{"compound": "Nb2Se9", "space_group": "P-1", "system": "O on Se's site, site 2i at 0.46 0.3 0.64, in the growth that favours it most", "method": "r2SCAN+rVV10 with HSE06 band edges", "formation energy with the Fermi level at midgap [eV]": 2.09}
{"compound": "NaCa2IO6", "space_group": "P21/c", "system": "O vacancy, site 4e at 0.18 0.17 0.45, in equilibrium with the phases into which the crystal would decompose", "method": "r2SCAN with HSE06 band edges", "remark": "further charges may be stable", "formation energy with the Fermi level at midgap [eV]": 1.96}